* Al3GaSe6 in R3: PBE (remark: without LO-TO splitting) ω_max(Γ) 322 cm^-1
* Ni4GaAl3 in P4/mmm: PBE (remark: doubtful: it includes the strain energy of another functional's geometry) formation energy per atom -0.57 eV atom⁻¹